First-principles data

1. Mo2Ru [P-3m1]: PBEsol E_f 0.19 eV/atom